{"formula": "In4Ga3P2As5", "sg": "R3m", "xc": "HSE06", "calculated band gap [eV]": 0.47}
{"formula": "ordered Sc₀.₅Al₀.₅N", "sg": "Amm2, no. 38", "xc": "r2SCAN", "lowest optical phonon at the zone centre (negative if imaginary) [cm⁻¹]": 139.5}